compound  symmetry  case  functional  remark  calculated band gap [eV]  lab value
alpha-quartz GeO2  P3221  -  MS2  -  3.55  band gap 6.6 eV (hexagonal, quartz type)
cubic SrSnO3  Pm-3m  +2% uniaxial strain along [001]  GW (G0W0 from PBE)  -  2.20  unstrained SrSnO3 (perovskite, Pnma): optical gap 4.06 eV
CrVO$_3$  No. 155  -  DFT-PBE  -  0.00  -
Pb$_2$SbI  No. 156  -  hybrid DFT (HSE06)  -  0.55  -
SbB$_2$N$_3$  No. 193  -  GW (G0W0 from PBE)  -  0.90  -
ordered In$_{0.25}$Ga$_{0.75}$Se$_{0.75}$S$_{0.25}$  No. 156  under 6 GPa  GLLB-SC  -  1.31  -
Ti$_3$SiO$_8$  No. 5  -  DFT (r2SCAN)  -  3.94  -
tetragonal hafnium oxide  -  under 2 GPa  HSE06@PBE  -  6.47  HfO2 (phase not stated) at ambient pressure: band gap 5.8 eV
SnSiO4  P21/c  -  PBE0@PBE  -  4.38  -
HfZrO4  I-4m2  -  DFT-PBE  -  4.05  -
ordered In$_{0.8}$Ga$_{0.2}$P$_{0.6}$As$_{0.4}$  No. 160  -1.2% equibiaxial strain in (0001)  DFT-PBEsol  -  0.00  -
lepidocrocite (HFeO2)  Cmcm  at 10 GPa  LAK  not the ground state  0.85  -
4H-silicon carbide  -  uniaxial strain ε = -1% along [0001]  GW (G0W0 from PBE)  -  3.14  unstrained SiC (4H, P63mc): band gap 3.26 eV (below 5 K)
ordered GaP$_{0.5}$As$_{0.5}$  No. 156  -  GW (G0W0 from LDA)  -  1.27  GaP0.5As0.5 (alloy, F-43m): band gap 2.05 eV
tetragonal CaTiO3  I4/mcm  +1.2% biaxial strain in the (001) plane  DFT-PBEsol  -  2.32  CaTiO3 (Pnma): band gap 3.4 eV (n-type)
Fe$_2$NiCu  No. 8  -  DFT (LDA)  -  0.00  -